First-principles data

Crystal & Space group & System & Method & Remark & Smallest-magnitude principal value of the ²⁹Si hyperfine tensor [MHz] & Median-magnitude eigenvalue of A(²⁹Si) [MHz] & Largest-magnitude principal value of the ²⁹Si hyperfine tensor [MHz] \\
\hline
diamond cubic silicon & Fd-3m & Bi_Si-Au_Si complex, charge -1, spin 1/2, about C1 symmetry, nucleus: Si with 4 Si at 2.32 to 2.36 Å, 6.08 Å from the atom with the most spin & HSE06 & the isotropic part lacks core polarization & -17.1 & -17.3 & -25.7 \\